L12 Ni3In(111) surface by DFT-r2SCAN => electron work function 4.61 eV